Simulation summary

Within r2SCAN, Rb4NaGeO3(NH)(NH2) [P-1] is found to have a shear modulus of elasticity of 13 GPa and an elastic modulus (E) of 33 GPa.
Within r²SCAN+U, SrGe₂VO₆ [C2, #5] is found to have a shear modulus of elasticity of 55 GPa and an elastic modulus (E) of 144 GPa.